DFT results

We ran r²SCAN+rVV10 on AuGa2Se4 [P-42m] and found that its interband part of Im ε(ω) at a photon energy of 3 eV is 3.4 and its interband part of Im ε(ω) at a photon energy of 5 eV is 8.2. We ran r2SCAN on Cr2Pt6B [Fm-3m] and found that its magnetic moment on the chromium atom is 3.52 μ_B and its magnetic moment on the platinum atom is 0.04 μ_B. When Ag2PdAlF6 [P-1] is calculated with r2SCAN, the Curie-Weiss temperature θCW is 0.82 K. When Ca2NpO5 [C2/c] is calculated with HSE06, the calculated smallest direct gap is 3.88 eV. When ZrTiS4 [C2/m] is calculated with r²SCAN+SOC, the hole-band spin splitting is 0.00 meV, the valence-band spin-splitting coefficient α is 0.00 eV Å, the spin splitting of the conduction band is 0.00 meV and the spin-splitting parameter α of the conduction band is 0.00 eV Å. We ran r²SCAN+rVV10 on Ca4NTe2 [I4/mmm] and found that its lightness in the CIE L*a*b* color space is 41, its CIELAB a* (+ red, − green) is -1, its CIELAB yellow-blue coordinate b* is -17 and its CIELAB chroma C* is 17. We ran r2SCAN on YCo2Ga2B [P4/mmm] and found that its mean interband ε″ (800–2500 nm) is 27. We ran HSE06 on TlErCr2O8 [P-3m1] (remark: 4f levels left out) and found that its calculated energy band gap is 3.9 eV. When K2AsS3 [C2/m] is calculated with HSE06, the calculated energy band gap is 3.0 eV. When Co2ClF3 [C2/m] is calculated with r²SCAN+U+rVV10 shifted to the HSE06 gap, the photon energy at which the direct absorption coefficient reaches 1 μm⁻¹ is 4.99 eV, the calculated optical absorption onset relative to Eg is 0.25 eV, the photon energy at which the direct absorption coefficient reaches 10 μm⁻¹ is 5.96 eV, the α at 589 nm (direct transitions only) is 0.00 per μm and the ideal solar cell efficiency η (thickness L = 0.5 μm, direct absorption) is 0.0 %. When Ti4TaC4 [I4/m] is calculated with r2SCAN (remark: metallic, and in good metals electrons carry most of the heat), the bulk/shear modulus ratio is 1.42, the compressional wave velocity is 8.06 km s⁻¹, the shear sound velocity is 4.86 km s⁻¹, the mean sound velocity vm is 5.37 km s⁻¹, the T_Debye is 710 K and the minimum lattice thermal conductivity κ_min is 1.9 W/m·K. We ran r²SCAN+rVV10 on NaTl2ScCl6 [P21/c] and found that its electron effective mass along a direction 8° from [001] is 3.4 m_0, its electron m* (∥ b) is 4.2 m_0 and its effective electron mass at 8° to the a* axis is 7.1 m_0. When TlICl5 [C2/c] is calculated with r²SCAN+rVV10, the calculated energy band gap is 0.0 eV. When EuPd2Bi2 [P4/nmm] is calculated with r²SCAN+rVV10, the mean atoms-in-molecules (AIM) charge on Eu is 1.39 e, the mean atoms-in-molecules (AIM) charge on Pd is -0.67 e and the mean atoms-in-molecules (AIM) charge on Bi is -0.02 e. We ran r2SCAN on Y8RuGa2 [C2/m] and found that its 4d orbital population per Y atom (occupied states) is 2.0, its occupied Y 4d band center relative to the Fermi level is -1.39 eV, its 4d orbital population per Ru atom (occupied states) is 7.5, its occupied Ru 4d band center relative to the Fermi level is -1.97 eV, its 4s orbital population per Ga atom (occupied states) is 1.2 and its occupied Ga 4s band center relative to the Fermi level is -6.36 eV. We ran r²SCAN+U on NbVO4 [C2/c] and found that its bulk/shear modulus ratio is 4.23, its compressional wave velocity is 6.51 km s⁻¹, its shear sound velocity is 2.76 km s⁻¹, its mean sound velocity vm is 3.12 km s⁻¹, its T_Debye is 428 K and its minimum lattice thermal conductivity κ_min is 1.4 W/m·K.